- MnPt4Fe2Co3 in P2/m: DFT-r2SCAN (remark: doubtful: it includes the strain energy of another functional's geometry) energy of mixing from MnPt4Co5 and MnPt4Fe5 in the P4/m structure -18.27 meV/atom